[r2SCAN] tetragonal VW2Cr (P4/mmm): electron occupation of the 3d subshell per vanadium atom = 3.9, EF-referenced center of mass of the occupied V 3d partial DOS = -1.90 eV, electron occupation of the 5d subshell per tungsten atom = 4.9, EF-referenced center of mass of the occupied W 5d partial DOS = -2.62 eV, electron occupation of the 3d subshell per chromium atom = 5.2, EF-referenced center of mass of the occupied Cr 3d partial DOS = -2.03 eV
[r2SCAN] orthorhombic V6SiC4 (Cmcm): intraband plasma frequency = 2.84 eV, Fermi-surface rms average of vF = 2.55 ×10⁵ m/s, λ × ρ0 = 18.1 ×10⁻¹⁶ Ω m², ħω_p,min = 2.22 eV, Drude plasma energy (maximum over directions) = 3.28 eV, ρλ product along the best axis = 13.6 ×10⁻¹⁶ Ω m²
[r2SCAN+U+rVV10] monoclinic TlWBr3Cl3 (Cm): electron DOS effective mass = 2.1 m0, effective conduction band density of states (300 K) = 7.4e+19 cm^-3, energy of the next same-spin conduction band above the lowest conduction band = 0.07 eV, effective mass (holes) = 1.8 m0, hole DOS mass mdh = 1.8 m0, VB effective density of states at 300 K = 5.9e+19 cm^-3
[r2SCAN] monoclinic BaAu11Ge (C2/m): electron occupation of the 4p subshell per germanium atom = 3.1, EF-referenced center of mass of the occupied Ge 4p partial DOS = -4.22 eV
[r2SCAN] tetragonal Ca2RhAg (P4/mmm): perceptual lightness L* = 82, a* value = 1, CIELAB b* = 4, C* (CIELAB color) = 4
[r2SCAN] hexagonal Sc3Au2Hg3 (P-62m): hyperbolic bandwidth = 0.00 eV, average imaginary part of the interband relative permittivity (800–2500 nm) = 31
[r2SCAN] monoclinic KLiBe2F6 (C2/c): main component Vzz of the EFG tensor at K = 1.59 ×10²¹ V/m², EFG asymmetry parameter η at the K site = 0.05, modulus of the potassium nuclear quadrupole coupling e²Qq/h = 2.32 MHz, K NQR frequency ν_NQR (highest line) = 1.16 MHz, main component Vzz of the EFG tensor at Li = -0.076 ×10²¹ V/m², EFG asymmetry parameter η at the Li site = 0.54
[HSE06] trigonal KAgRhF6 (P312): calculated smallest valence-to-conduction band separation at the same k-point = 1.43 eV
[r2SCAN] ThCr2Si2-type PrCo2P2: K0 = 112 GPa
[r2SCAN+rVV10] trigonal Y3SeBr7 (P3m1): E_above_hull = 26 meV per atom, E_coh = 4.49 eV/atom, volumetric mass density = 4.14 g/cm3
[r2SCAN] YNb2Co2 (I4/mmm) (remark: metallic, and in good metals electrons carry most of the heat): Pugh's ratio B/G = 2.57, vl = 5.37 km s⁻¹, transverse speed of sound = 2.72 km s⁻¹, average sound velocity = 3.05 km s⁻¹, Debye temperature = 348 K, minimum lattice thermal conductivity = 0.88 W/m-K
[r2SCAN] orthorhombic Rh2ZnGa (Pmma): average imaginary part of the interband relative permittivity (800–2500 nm) = 17
[r2SCAN] rhombohedral Ti2Rh3Sn2 (R3m): ⟨q_Bader⟩(Ti) = 1.48 e, ⟨q_Bader⟩(Rh) = -1.16 e, ⟨q_Bader⟩(Sn) = 0.27 e
[r2SCAN] monoclinic Cu3Ag (P2_1/m): ρλ along the worst axis = 8.67 ×10⁻¹⁶ Ω m²
[r2SCAN] orthorhombic Sr5Pb4 (Pnma): nearest-neighbour spacing d(Pb–Pb) = 3.02 Å, distance between the nearest strontium and lead atoms = 3.35 Å
[r2SCAN] monoclinic Na2YIrO6 (P2_1/c), Ir-193 Mossbauer data: isomer shift at Ir nuclei with respect to a metallic Ir absorber = 1.66 mm/s